DFT results

- orthorhombic CuZnIrO4 (No. 74): HSE06 calculated least direct gap 1.36 eV
- triclinic W2NI8 (No. 2): HSE06 calculated least direct gap 0.54 eV